Computed values

| Formula | Symmetry | Case | Theory | Result |
|---|---|---|---|---|
| HgAsP | R3m | - | DFT-LDA | calculated Eg 0.00 eV |
| MgCd2Zn2S5 | Imm2 | - | GGA-PBEsol | enthalpy of formation -0.86 eV per atom |
| wurtzite InN | P63mc | -1.6% uniaxial strain along [11-20] | r²SCAN | E(ε) − E(0) 2.010 meV atom⁻¹; applied uniaxial stress (σ > 0 for tension) -2.574 GPa |
| Ga3NP2 | Pmm2 | - | HSE | calculated Eg 0.25 eV |